At the vdW-DF-cx level, Br6CdCsY(11-20) surface (space group P312, no. 149) (t_film = 14.3 Å) shows an EA of 3.82 eV.
At the DFT (r2SCAN) level, the (010) surface of SrZrPdTe3 (space group P21/m) (4.1 Å film) shows an EA of 3.97 eV.